First-principles data

compound & space group & system & method & remark & result \\
\hline
hydroxylated monoclinic HfO2(-111), with 2.3 terminal OH, 2.3 bridging OH and 2.3 H2O per nm² & - & surface O atom (bonded to Hf, and to Si of the adsorbate; accepting an H bond from O; 0.3 Å below the adsorbate-free surface's top heavy atom) beside the adsorbed product of the step O-H* + SiH2(NEt2)2 → O-SiH2(NEt2)* + HNEt2, coverage 0.76 per nm² & r2SCAN on r2SCAN+rVV10 geometries & the product may have lower forms & O Bader charge (ground state) -1.51 e; final-state partial charge on O from Bader analysis, including the charge of the core hole -0.88 e \\
α-cristobalite-type SiO$_2$(101) with a surface NH$_2$ concentration of 4.9 × 10¹⁸ m⁻² & - & O atom (in CHO; bonded to C, and to Si of the surface) of reacted CO (turned into CH2NO (with NH2 from the slab, on Si)), adsorbate coverage of 0.61 per nm² & r2SCAN on r2SCAN+rVV10 geometries & one of several forms of this termination; the surface is metastable, as it has a lower form; other products may be lower & O Bader charge (ground state) -1.40 e; final-state partial charge on O from Bader analysis, including the charge of the core hole -0.80 e; Bader electrons gained by the adsorbate upon core-hole creation (overestimates the charge transfer) 0.41 \\
hydroxylated α-Al$_2$O$_3$(0001) (15.3 bridging OH/nm²) & - & O atom (in C4H10AlO3; bonded to O and C; accepting an H bond from O) of the adsorbed product of the step O-AlEt2* + O3 → O-AlEt(CH2CH2-OOOH)* (earlier: AlEt3 monomer binds at O-H and loses Et as C2H6), adsorbate coverage of 0.73 per nm² & r2SCAN on r2SCAN+rVV10 geometries & the product may have lower forms; less sure, as electrons probably drifted into a level that the hole pulls down & final-state partial charge on O from Bader analysis, including the charge of the core hole -0.32 e; Bader electrons gained by the adsorbate upon core-hole creation (overestimates the charge transfer) 0.15 \\
hydroxylated anatase TiO$_2$(001) at a terminal OH coverage of 4.7 nm⁻² & - & surface O atom (bonded to Ti, and to Ti of the adsorbate; 0.3 Å above the adsorbate-free surface's top heavy atom) beside the adsorbed product of the step O-H* + Ti(OEt)4 → O-Ti(OEt)3* + EtOH, adsorbate coverage of 0.78 per nm² & r2SCAN on r2SCAN+rVV10 geometries & the real surface's full reconstruction is left out; the product may have lower forms & O Bader charge (ground state) -1.06 e; final-state partial charge on O from Bader analysis, including the charge of the core hole -0.69 e \\
($\bar{1}$11)-oriented monoclinic ZrO$_2$ after surface hydroxylation (4.5 × 10¹⁴ OH/cm² in bridging sites) & - & surface O atom (bonded to 3 Zr, and to Ti of the adsorbate; 0.9 Å below the adsorbate-free surface's top heavy atom) beside intact adsorbed Ti(NMe2)4, adsorbate coverage of 0.75 per nm² & r2SCAN on r2SCAN+rVV10 geometries & a bond of the surface opens & O Bader charge (ground state) -1.36 e; final-state partial charge on O from Bader analysis, including the charge of the core hole -0.84 e \\
bixbyite diindium trioxide & - & F$_{\mathrm{i}}$-Zr$_{\mathrm{In}}$ pair, charge state 0, at the In site coordinated by 6 O at 2.13–2.23 Å & r2SCAN meta-GGA & - & 2-atom average of the O net atomic charge (Bader) at 3.2 Å from the defect center -1.29 e; 2-atom average of the O net atomic charge (Bader) at 3.4 Å from the defect center -1.27 e; 2-atom average of the O net atomic charge (Bader) at 3.6 Å from the defect center -1.28 e; Bader effective charge of an individual In atom at a distance of 3.9 Å from the defect center 1.95 e; Bader effective charge of an individual In atom at a distance of 4.2 Å from the defect center 1.93 e; Bader effective charge of an individual In atom at a distance of 5.3 Å from the defect center 1.94 e \\
HfZrO4 & Pc & C on O's site next to Si on Hf's site, polar orthorhombic phase, Hf and Zr in alternate (001) planes, charge +2, on the O site with 2 Hf at 2.12 to 2.24 Å and 2 Zr at 2.15 to 2.26 Å, atom: O with 1 Si at 1.69 Å, 1 Zr at 2.19 Å and 1 Hf at 2.25 Å, 1.7 Å from the defect & r2SCAN meta-GGA & - & net Bader charge on O in the ground state -1.49 e; change in O Bader charge relative to the perfect crystal -0.17 e \\
hydroxylated h-La$_2$O$_3$(0001) with 10.0 OH nm⁻² & - & surface O atom (bonded to H and 3 La, and to Zr of the adsorbate; donating an H bond to N; 0.1 Å below the adsorbate-free surface's top heavy atom) beside the adsorbed product of the step O-H* + Zr(NMe2)4 → O-Zr(NMe2)3* + HNMe2, adsorbate coverage of 0.83 per nm² & r2SCAN on r2SCAN+rVV10 geometries & one of several forms of this termination; the surface is metastable, as it has a lower form; the product may have lower forms & O Bader charge (ground state) -1.41 e \\
AlN(10$\bar{1}$0) with coadsorbed OH and H, one on each first-layer Al and N atom, respectively & - & surface O atom (bonded to 2 H and Al; donating an H bond to Cl, donating an H bond to O; level with the adsorbate-free surface's top heavy atom) beside intact adsorbed AlCl3, adsorbate coverage of 1.08 per nm² & r2SCAN on r2SCAN+rVV10 geometries & the surface is metastable, as it has a lower form; a bond of the surface opens & O Bader charge (ground state) -1.47 e; final-state partial charge on O from Bader analysis, including the charge of the core hole -0.93 e \\